Computed values

With DD-PBE0 on HSE06 geometries, we obtain for a chlorine–fluorine defect pair (Cl_O–F_i) in monoclinic ZrO2 (charge +1, spin 1/2, on the O site with 3 Zr at a mean 2.09 Å, about C1 symmetry, nucleus: Zr with 7 O at 2.04 to 2.36 Å and 1 Cl at 2.92 Å, 2.18 Å from the atom with the most spin) (remark: this charge is never the stable one) a quadrupole coupling eQVzz/h of ⁹¹Zr of 25.4 MHz and a net spin on the atom (in its Voronoi cell) of -0.013 electrons. Calculations on Zr on Hf's site next to a vacancy of O in HfO2 (space group Pca21) (charge -1, spin 1/2, on the O site with 4 Hf at a mean 2.18 Å, about C1 symmetry, nucleus: Zr with 6 O at 2.10 to 2.42 Å, part of the defect and with the most spin) with r2SCAN on HSE06 geometries (remark: not checked against measurements; the electron may be partly the host's own; the sign means little, as η is near 1) yield a quadrupole coupling eQVzz/h of ⁹¹Zr of 16.7 MHz. Calculations on an aluminum–silicon defect pair (Al_Hf–Si_Hf) in ordered Hf0.5Zr0.5O2 (space group Pc) (polar orthorhombic phase, Hf and Zr in alternate (001) planes, charge 0, spin 1/2, about C1 symmetry, nucleus: Zr with 7 O at 2.05 to 2.32 Å, 3.44 Å from the atom with the most spin) with HSE06 (remark: a lower, rearranged state exists) yield a quadrupole coupling eQVzz/h of ⁹¹Zr of -22.7 MHz, a field-gradient asymmetry η of 0.87, a net spin on the atom (in its Voronoi cell) of -0.001 electrons, a net s spin on the atom (in its PAW sphere) of -0.001 electrons and a net d spin on the atom (in its PAW sphere) of -0.001 electrons. With HSE06, we obtain for a hydrogen–hydrogen defect pair (H_i–H_i) in ZrSiO4 (space group I41/amd) (charge -1, spin 1/2, about C1 symmetry, nucleus: Zr with 8 O at 2.15 to 2.30 Å and 2 H at 2.29 to 2.46 Å, 3.63 Å from the atom with the most spin) (remark: not checked against measurements; this charge is never the stable one) a quadrupole coupling eQVzz/h of ⁹¹Zr of 24.4 MHz and a field-gradient asymmetry η of 0.36. Calculations on a zirconium–vacancy defect pair (Zr_Al–V_N) in AlN (charge +1, spin 1/2, about Cs symmetry, nucleus: Zr with 4 N at 2.04 to 2.79 Å, part of the defect and with the most spin) with r2SCAN on HSE06 geometries (remark: not checked against measurements) yield a quadrupole coupling eQVzz/h of ⁹¹Zr of -26.7 MHz.